Simulation summary

1. Au2AgCuIn2 in P-4m2, neutral H interstitial, 24-atom cell: BEEF-vdW density of states within about 0.4 eV of the Fermi energy 0.356 states/eV per atom